r2SCAN+U predicts that gamma-manganese(III) oxide hydroxide (T = 600 K) has a median v_g (heat carriers, highest-κ direction) of 3.8 km/s and a median τ_ph (heat carriers, highest-κ direction) of 2.9 ps. r2SCAN+rVV10 gives niobium trisulphide-I (space group P-1) (T = 600 K) a median v_g (heat carriers, highest-κ direction) of 2.9 km/s and a median τ_ph (heat carriers, highest-κ direction) of 7.9 ps. r2SCAN+U gives FeAsO4 (space group P-1) (at 300 K) a median v_g of heat-carrying phonons along the direction of lowest κ of 1.7 km/s and a median τ_ph (heat carriers, lowest-κ direction) of 13 ps. DFT-r2SCAN predicts that CaFe2O4-type strontium scandate (T = 300 K) has a median v_g (heat carriers, highest-κ direction) of 2.6 km/s and a median τ_ph (heat carriers, highest-κ direction) of 3.8 ps. r2SCAN+rVV10 gives Mo2SeS3 (space group P-6m2) (T = 300 K) a median v_g (heat carriers, highest-κ direction) of 3.0 km/s and a median τ_ph (heat carriers, highest-κ direction) of 34 ps. r2SCAN+U+rVV10 gives O1-nickel(IV) oxide (space group P-3m1) (T = 600 K) a median v_g (heat carriers, highest-κ direction) of 4.5 km/s and a median τ_ph (heat carriers, highest-κ direction) of 11 ps. r2SCAN+rVV10 gives WMoTeSeS2 (space group P3m1) (T = 300 K) a median v_g of heat-carrying phonons along the direction of lowest κ of 1.3 km/s and a median τ_ph (heat carriers, lowest-κ direction) of 140 ps. DFT-r2SCAN gives Ca2GaRhO5 (space group Cmc2_1) (T = 600 K) a median v_g (heat carriers, highest-κ direction) of 2.7 km/s and a median τ_ph (heat carriers, highest-κ direction) of 1.5 ps. r2SCAN+rVV10 gives 4H-plumbous iodide (space group P6_3mc) (T = 300 K) a median v_g (heat carriers, highest-κ direction) of 0.82 km/s and a median τ_ph (heat carriers, highest-κ direction) of 10 ps. DFT-r2SCAN gives YCuSe2 (space group C2/m) (T = 300 K) a median v_g (heat carriers, highest-κ direction) of 1.8 km/s and a median τ_ph (heat carriers, highest-κ direction) of 13 ps. r2SCAN+rVV10 predicts that Zr2Se3S3 (space group Pm) (T = 300 K) has a median v_g of heat-carrying phonons along the direction of lowest κ of 1.3 km/s and a median τ_ph (heat carriers, lowest-κ direction) of 79 ps. DFT-r2SCAN gives BaLaON (space group Pca21) (at 300 K) a median v_g of heat-carrying phonons along the direction of lowest κ of 1.5 km/s and a median τ_ph (heat carriers, lowest-κ direction) of 16 ps. r2SCAN+rVV10 gives Pt2SnO6 (space group C2/m) (T = 600 K) a median v_g of heat-carrying phonons along the direction of lowest κ of 1.2 km/s and a median τ_ph (heat carriers, lowest-κ direction) of 24 ps. DFT-r2SCAN predicts that Mg2OS (space group Pmmn) (T = 600 K) has a median v_g (heat carriers, highest-κ direction) of 3.6 km/s and a median τ_ph (heat carriers, highest-κ direction) of 0.85 ps. r2SCAN+U predicts that CuCr3O8 (space group C2/m) (at 600 K) has a median v_g of heat-carrying phonons along the direction of lowest κ of 1.5 km/s and a median τ_ph (heat carriers, lowest-κ direction) of 1.0 ps. DFT-r2SCAN predicts that CuZnF4 (space group C2/c) (at 300 K) has a median v_g (heat carriers, highest-κ direction) of 1.8 km/s and a median τ_ph (heat carriers, highest-κ direction) of 3.7 ps. r2SCAN+rVV10 predicts that PaOI2 (space group R3m) (at 300 K) has a median v_g of heat-carrying phonons along the direction of lowest κ of 1.3 km/s and a median τ_ph (heat carriers, lowest-κ direction) of 56 ps. DFT-r2SCAN gives Ba3Ga2N4 (space group Pnna) (T = 600 K) a median v_g (heat carriers, highest-κ direction) of 2.0 km/s and a median τ_ph (heat carriers, highest-κ direction) of 0.94 ps. DFT-r2SCAN gives La3AgSiS7 (space group P63) (at 300 K) a median v_g of heat-carrying phonons along the direction of lowest κ of 1.8 km/s and a median τ_ph (heat carriers, lowest-κ direction) of 17 ps. r2SCAN+rVV10 gives alpha-hafnium nitride bromide (T = 300 K) a median v_g (heat carriers, highest-κ direction) of 2.1 km/s and a median τ_ph (heat carriers, highest-κ direction) of 10 ps. r2SCAN+rVV10 predicts that stannic sulfide (space group R-3m) (T = 300 K) has a median v_g of heat-carrying phonons along the direction of lowest κ of 1.4 km/s and a median τ_ph (heat carriers, lowest-κ direction) of 52 ps. DFT-r2SCAN predicts that Na2PtS2 (space group Cmc2_1) (T = 300 K) has a median v_g of heat-carrying phonons along the direction of lowest κ of 1.3 km/s and a median τ_ph (heat carriers, lowest-κ direction) of 10 ps. r2SCAN+rVV10 predicts that CuAlP2Se6 (space group R3) (at 300 K) has a median v_g (heat carriers, highest-κ direction) of 1.6 km/s and a median τ_ph (heat carriers, highest-κ direction) of 13 ps. DFT-r2SCAN predicts that AuInS (space group P2_1/c) (T = 600 K) has a median v_g (heat carriers, highest-κ direction) of 1.4 km/s and a median τ_ph (heat carriers, highest-κ direction) of 22 ps. DFT-r2SCAN predicts that Ta2AlC MAX phase (T = 300 K) has a median v_g of heat-carrying phonons along the direction of lowest κ of 2.1 km/s and a median τ_ph (heat carriers, lowest-κ direction) of 53 ps. r2SCAN+rVV10 predicts that MnGeSe4 (space group P2/m) (T = 300 K) has a median v_g (heat carriers, highest-κ direction) of 2.1 km/s and a median τ_ph (heat carriers, highest-κ direction) of 13 ps. DFT-r2SCAN gives alpha-samarium metaborate (T = 300 K) a median v_g (heat carriers, highest-κ direction) of 3.0 km/s and a median τ_ph (heat carriers, highest-κ direction) of 1.6 ps. DFT-r2SCAN predicts that NaErO2 (space group R-3m) (at 600 K) has a median v_g of heat-carrying phonons along the direction of lowest κ of 2.0 km/s and a median τ_ph (heat carriers, lowest-κ direction) of 7.7 ps. DFT-r2SCAN gives Li3Ga(BO3)2 (space group P-1) (at 300 K) a median v_g of heat-carrying phonons along the direction of lowest κ of 1.8 km/s and a median τ_ph (heat carriers, lowest-κ direction) of 9.1 ps. DFT-r2SCAN predicts that SmBi2O4Br (space group P4/mmm) (T = 300 K) has a median v_g (heat carriers, highest-κ direction) of 1.9 km/s and a median τ_ph (heat carriers, highest-κ direction) of 19 ps. DFT-r2SCAN predicts that TaMoN (space group P4/nmm) (T = 600 K) has a median v_g of heat-carrying phonons along the direction of lowest κ of 2.5 km/s and a median τ_ph (heat carriers, lowest-κ direction) of 19 ps. DFT-r2SCAN gives Al4TiO8 (space group C2/m) (T = 300 K) a median v_g of heat-carrying phonons along the direction of lowest κ of 3.1 km/s and a median τ_ph (heat carriers, lowest-κ direction) of 8.7 ps.